DFT results

GGA-PBEsol gives tetragonal Ag2SeI4 (I4/m) a Hill shear modulus of 7.72 GPa, an E_Hill of 19.15 GPa, a second-order elastic constant C11 of 24.08 GPa, a second-order elastic constant C12 of 1.18 GPa and a second-order elastic constant C13 of 8.44 GPa.